DFT results

* orthorhombic Ir1 Rh2 V1 (Ama2, #40): r2SCAN (ρλ)_max (worst transport axis) 11.6 ×10⁻¹⁶ Ω m²